Q: What does PBE0-D3(BJ)//ωB97X-D3(BJ) give for the gas-phase dissociative ionization e⁻ + BiOF → BiO + F⁺ + 2 e⁻ (remark: not checked against measurements)?
A: The 0 K thermochemical limit for the reaction is 21.26 eV.

Task: estimate the r2SCAN-D4/SMD//B3LYP-D4 result for the cleavage of the Si–N bond of the silicon nitride cluster model Si(OH)3-NH2 by H2SO4 in aqueous solution (3 extra explicit H2O, [preassociated etchant] = 1 M, associative mechanism) (remark: this method missed its lab check; in ωB97M-V/SMD it lies below a neighboring minimum, so is no barrier from that side).
Answer: Gibbs free energy difference ΔG at 25 °C of transition state 1 (Si-O formation accompanied by H transfer) with respect to the sum of the isolated reactants -23.4 kJ/mol

Task: estimate the r2SCAN-D4//ωB97X-D3(BJ) result for the gas-phase dissociative ionization e⁻ + HfCp2H → HfCp2⁺ + H + 2 e⁻ (remark: not checked against measurements).
Answer: 0 K thermochemical limit for the reaction 8.66 eV

Q: What does ωB97M-V/SMD//B3LYP-D4 with no outer waters give for aqueous [VO2Cl(OH)]⁻ (tetrahedral, singlet)?
A: The Wiberg bond index (WBI) between V and Cl is 0.66, the min. Wiberg BO for V–O(oxo) is 1.74, the largest Wiberg bond order between V and an oxo ligand is 1.75 and the V–OH Wiberg bond index is 0.83.

Task: estimate the transition-state theory on r2SCAN+rVV10 with PBEsol's prefactor result for a single Cu adatom on Ru(0001) with Ga in a quarter of its top layer (remark: not checked against measurements; the slab's magnetism may be an artefact; the added element's arrangement is assumed).
Answer: single-path hopping rate in the most favorable direction at 25 °C 5.9e+06 s⁻¹, single-path hopping rate in the most favorable direction at 100 °C 7.4e+07 s⁻¹, single-path hopping rate in the most favorable direction at 250 °C 1.3e+09 s⁻¹ and single-path hopping rate in the most favorable direction at 400 °C 6.5e+09 s⁻¹

Q: What does CCSD(T)//ωB97X-D3(BJ) give for the dissociation of gaseous ZrF2(NH2) into ZrF2 and NH2 (remark: not checked against measurements; a ground state's spin is unsure)?
A: The dissociation energy at 0 K is 4.65 eV.

Task: estimate the harmonic transition-state theory on r2SCAN+rVV10//rev-vdW-DF2 result for the loss of one H atom from adsorbed CH3NCH2 to the N/Ti-terminated TiN(100) surface, leaving CH3NCH* and H* (remark: the same calculation in rev-vdW-DF2 missed its lab check on barriers).
Answer: log₁₀ of the forward rate constant k_f (s⁻¹) at 200 °C 1.2, log₁₀ of the forward rate constant k_f (s⁻¹) at 300 °C 3.1, log₁₀ of the forward rate constant k_f (s⁻¹) at 400 °C 4.4, log10 of the site-normalized backward rate constant in s⁻¹ at unit coverages, 300 °C 6.5 and log10 of the probability of reaction per surface impingement from the gas at 300 °C -4.0

Q: What does r2SCAN give for an Cu atom dissolved interstitially in amorphous Zr61Ni39 (relaxed from the largest voids, site-averaged) (remark: this method missed its lab check; a learned potential made the glass; some hops end in hardly any well; single hops understate the barrier to diffusion)?
A: The lowest barrier for a single hop is 0.54 eV.